1. NbTi2Ge2 in P4/mbm, no. 127: DFT (PBEsol) lowest zone-center optical phonon frequency (negative if imaginary) 116.0 1/cm
2. YPo in Fm-3m, (10-10) surface, 6.3 Å film: DFT (PBEsol) density of states within about 0.2 eV of the Fermi energy 0.980 states/eV per atom
3. V2HfO6 in C2/m, no. 12: AM05 maximum site-projected spin moment 0.971 Bohr magnetons
4. HfNb3CN2 in C2, Mo substituting for Nb (site 3 of 3), 1 in 15: optB88-vdW (remark: doubtful: it includes the strain energy of another functional's geometry) substitution energy 0.92 eV
5. Fe2Zr3Si3 in Cmcm, no. 63: r²SCAN+SOC density of states within about 0.4 eV of the Fermi energy 0.761 states/eV per atom
6. Al4NiIr2Ru in P4mm, no. 99, neutral iridium vacancy defect (Vac_Ir) (8-fold site), 32-atom supercell: DFT (PBEsol) density of states within about 0.4 eV of the Fermi energy 0.318 states/eV per atom
7. Ag4Au, (001) thin film, roughly 10 Å in thickness, a {100} face of the cubic parent, outermost silver substituted with lithium: DFT (r2SCAN) vacuum work function 2.87 eV
8. Mo3W2Se10, atomically thin sheet: DFT (LDA) conduction band minimum below the vacuum level 4.07 eV
9. (110) InAuSb surface in F-43m, no. 216, 9.4 Å thick film: DFT (PBEsol) (remark: doubtful) density of states within about 0.2 eV of the Fermi energy 0.515 states/eV per atom
10. (110) AlPdIrZr surface in F-43m, no. 216, 9.0 Å thick film: DFT (LDA) vacuum work function 4.35 eV
11. InGa2Sb3 in C2221, (010) surface, 9.4 Å film: hybrid DFT (HSE06) computed band gap E_g 0.00 eV
12. (010) Al2InAsSb2 surface in Imm2, no. 44, 12.9 Å thick film: r²SCAN+rVV10 computed band gap E_g 0.95 eV
13. (11-20) InAuNi2Sb surface in P3m1, no. 156, 6.3 Å thick film: hybrid DFT (HSE06) density of states within about 0.2 eV of the Fermi energy 0.467 states/eV per atom
14. (001) HgK2Cl4 surface in C2/m, no. 12, 6.9 Å thick film: DFT (LDA) VBM depth below vacuum 5.98 eV
15. CuPtMg4 in I422, no. 97, neutral copper vacancy defect (Vac_Cu), 48-atom supercell, elemental reference states: r²SCAN+SOC (remark: doubtful: it includes the strain energy of another functional's geometry) defect formation enthalpy ΔH_f 0.73 eV
16. thortveitite-type scandium pyrogermanate in C2/m, no. 12, germanium-site iridium (Ir_Ge), 1 out of 6: DD-r²SCANH computed ε(lowest unoccupied) − ε(highest occupied) 3.811 eV, net magnetic moment of the simulation cell (spin only) 1 Bohr magnetons, maximum site-projected spin moment 0.507 Bohr magnetons